1. InGaZnO4 (amorphous, low density, 5.24 g/cm³), O atom (bonded to 3 In and 1 Zn; 3.86 Å from the defect) at an O vacancy holding one H (charge +1; as H on metal; the missing O was bonded to 2 In, 1 Ga and 1 Zn; nearest metals Ga at 1.8 Å, Zn at 2.0 Å, In at 2.5 Å, In at 3.1 Å and In at 3.7 Å): HSE06 on r2SCAN geometries (remark: such values missed their lab check; a learned potential made the glass) ¹⁷O quadrupole coupling C_Q (eQV_zz/h) 2.61 MHz